Computed values

Within DFT (LDA), monolayer SnSiSeTe in the SnS structure (Si, Se above, Sn, Te below) (relaxed from a polar initial structure) (remark: not checked against measurements; the polarization's branch is taken from another method; another form is lower than the polar one) is found to have a 2D in-plane polarization Pin of 366 pC/m and an effective charge per metal atom averaged over the polar displacement of 5.0 e.
monolayer PbGeSSe in the SnS structure (Ge, S above, Pb, Se below) (relaxed from a polar initial structure) was studied in HSE06 on r2SCAN+rVV10 geometries (remark: not checked against measurements; another form is lower than the polar one), where its 2D in-plane polarization Pin equals 350 pC/m, its V(top vacuum) − V(bottom vacuum) equals -1.199 V and its effective charge per metal atom averaged over the polar displacement equals 4.1 e.
Within HSE06 on r2SCAN+rVV10 geometries, an NbOI2-type monolayer of NbOI2 (at +4% strain along the halogen-bridged axis with the other axis held, relaxed from a polar start) (remark: not checked against measurements) is found to have a 2D in-plane polarization Pin of 103 pC/m and an effective charge per metal atom averaged over the polar displacement of 9.4 e.